compound; space group; system; theory; defect formation energy [eV]
ordered Ta1.75Nb0.25N; P3m1; neutral v(Nb), 48-atom supercell, referenced to the pure elements; DFT (PBEsol); 3.1